1. the aqueous cleavage of the Si-Si bond of SiF2-Si on an edge of a ten-atom cage cut from silicon and capped with H, as on a (100) face (a cluster model of silicon) by F⁻, 3 further explicit waters, etchant at 1 mol/L, associative path: ωB97M-V/C-PCM//B3LYP-D4 (remark: this method missed its lab check; the change with temperature is unreliable) log10 of the pseudo-first-order Eyring rate constant per bond in s⁻¹ at 80 °C and 1 mol/L etchant 5.2